{"formula": "B2 AlPd", "xc": "PBE", "DOS within ~0.2 eV of EF [states/eV per atom]": 0.326}
{"formula": "Co5Pd", "sg": "P-3m1", "xc": "MACE-MPA-0 (machine-learned potential)", "remark": "without LO-TO splitting", "maximum zone-center phonon frequency (no LO-TO splitting) [1/cm]": 245}